(10-11)-oriented ScInO surface (R-3m, No. 166), 11.8-Å-thick slab
functional: r2SCAN
mean distance to the nearest neighbour: 2.307 Å
distance between the film's outermost nuclei: 10.36 Å
shortest distance between two atoms: 2.019 Å